Calculated properties

When gaseous Si(SiH3)Cl (name: chloro(silyl)silicon) is calculated with binary-encounter-Bethe (BEB) theory on G0W0 levels//ωB97X-D3(BJ) (remark: not checked against measurements), the electron energy at the peak of the ionization cross section is 58 eV.
We ran binary-encounter-Bethe (BEB) theory on Hartree-Fock orbitals with an ωB97M-V threshold on gaseous SbMe2(NHtBu) (name: (tert-butylamido)dimethylantimony) (remark: not checked against measurements) and found that its electron energy at the peak of the ionization cross section is 71 eV.
We ran binary-encounter-Bethe (BEB) theory on G0W0 levels//ωB97X-D3(BJ) on gaseous SnH3(tBu) (name: (tert-butyl)trihydridotin) (remark: not checked against measurements) and found that its electron energy at the peak of the ionization cross section is 66 eV.
When gaseous InMe2(NHtBu) (name: (tert-butylamido)dimethylindium) is calculated with binary-encounter-Bethe (BEB) theory on G0W0 levels//ωB97X-D3(BJ) (remark: not checked against measurements), the electron energy at the peak of the ionization cross section is 73 eV.
When gaseous Se2 (name: diselenium) is calculated with binary-encounter-Bethe (BEB) theory on G0W0 levels//ωB97X-D3(BJ) (remark: not checked against measurements), the electron energy at the peak of the ionization cross section is 54 eV.